First-principles data

Sc6Ni2Ge (Immm) by r2SCAN -> E_f -0.5 eV atom⁻¹
Gd2PIBr (No. 156) by r2SCAN+rVV10 -> E_f -1.9 eV atom⁻¹
HfRhIrIn (No. 119) by r2SCAN -> E_f -0.8 eV atom⁻¹
Zr2Ta4C3As3 (No. 15) by r2SCAN -> E_f -0.9 eV atom⁻¹
Na3Pb2NpSe6 (No. 12) by r2SCAN+rVV10 -> E_f -1.2 eV atom⁻¹
Rh2GaSn (P4/mmm) by r2SCAN -> E_f -0.5 eV atom⁻¹
Ti5Fe4Al (P4/mmm) by r2SCAN -> E_f -0.3 eV atom⁻¹
Pt9Zn2Sn (No. 123) by r2SCAN -> E_f -0.4 eV atom⁻¹
Ta3WB4 (No. 6) by r2SCAN -> E_f -0.8 eV atom⁻¹
MnTeSe4 (No. 12) by r2SCAN+rVV10 -> E_f -0.3 eV atom⁻¹
Cu8Ga3 (C2/m) by r2SCAN -> E_f -0.1 eV atom⁻¹
Ni10SnP3 (No. 164) by r2SCAN -> E_f -0.4 eV atom⁻¹
EuAgAs (No. 194) by r2SCAN -> E_f -0.9 eV atom⁻¹
Mg4Bi2N (No. 139) by r2SCAN -> E_f -0.5 eV atom⁻¹
Zn8Al (No. 139) by r2SCAN -> E_f 0.0 eV atom⁻¹
Sc5ZrRh4 (No. 123) by r2SCAN -> E_f -0.8 eV atom⁻¹
InGaIrO6 (No. 163) by r2SCAN -> E_f -1.4 eV atom⁻¹
Na2NbF7 (No. 15) by r2SCAN -> E_f -3.3 eV atom⁻¹
RhPd3Zn4 (No. 47) by r2SCAN -> E_f -0.6 eV atom⁻¹
Y4HfP5 (I4/mmm) by r2SCAN -> E_f -1.8 eV atom⁻¹
Gd(SO4)Cl (No. 14) by r2SCAN -> E_f -2.4 eV atom⁻¹
PbInF4 (P-1) by r2SCAN -> E_f -2.5 eV atom⁻¹
ZrTeS4 (No. 10) by r2SCAN+rVV10 -> E_f -0.9 eV atom⁻¹
Y5Co2Au (No. 140) by r2SCAN -> E_f -0.3 eV atom⁻¹